[HISS] Cd2ZnSe3 (P3m1), (11-20) surface, 6.3 Å film: ionization energy = 6.51 eV
[vdW-DF2] double perovskite NiMnIn2O6, (010)-oriented surface, 8.0 Å thick layer: ionization energy = 6.15 eV
[WC] AlGaS2Se (Cm), (010)-oriented surface, 9.3 Å thick layer (remark: doubtful: the cells may differ in a second way, such as a distortion that only some of them made, so their differences needn't come from the stated change): ionization energy = 5.89 eV
[r2SCAN] Ga3Ba (P63/mmc), (10-11)-oriented surface, 3.6 Å thick layer: ionization energy = 3.89 eV
[HSE06] Si2GeSn (Fmm2), (010)-oriented surface, slab thickness 14.5 Å, H-passivated: ionization energy = 4.59 eV
[LDA] SnAu2SrSe4 (I222), (010)-oriented surface, 11.8 Å thick layer: ionization energy = 5.35 eV
[PBEsol+U] scheelite scandium vanadate, (001)-oriented surface, 7.9 Å thick layer: ionization energy = 7.76 eV
[SOGGA] ZnHg4S5 (I-4m2), (100)-oriented surface, 6.1 Å thick layer: ionization energy = 5.43 eV
[HSE06@PBE] Zn3SSeTe (Imm2), (100)-oriented surface, 4.0 Å thick layer: ionization energy = 5.81 eV
[HSE06+D3] SnLa2I2 (P-3m1), sheet, 1 layer thick: ionization energy = 4.70 eV
[HSE06] BaNiF4 (Cmc21), (010) surface, 7.2 Å film: ionization energy = 8.16 eV
[HSEsol] AlAg2F5, (010) film, thickness t ≈ 14 Å (ordered-cell indices): ionization energy = 8.12 eV
[optB88-vdW] Y2SSeH2 (P-3m1), (11-20) surface, 9.4 Å film: ionization energy = 5.16 eV
[PBEsol] Cu2CdGeSSe3 (Cm), (010) surface, 4.0 Å film: ionization energy = 5.59 eV
[r2SCAN] HgCd4S3Se2 (R3m), (010)-oriented surface, 4.2 Å thick layer: ionization energy = 6.01 eV
[HISS+SOC] AlIn3As2Sb2 (P3m1), (11-20)-oriented surface, 4.4 Å thick layer: ionization energy = 5.75 eV